Calculated properties

At the ωB97M-V/SMD//B3LYP-D4 level, the aqueous reaction of water with the SnO₂ model cluster Sn(OH)₃-OSn(OH)₃ that breaks the Sn–O bond (hydrolyzed in pure water, 6 more waters included explicitly) (remark: this method missed its lab check; includes the metal's uptake of water; the metal may hold too few waters; forms with a further bridge, which can be much lower, were left out) shows a ΔG‡ (Sn–O cleavage, 25 °C, vs. separated reactants) of -62.8 kJ/mol and a free energy of the product complex with respect to the isolated reactants at 25 °C of -95.2 kJ/mol.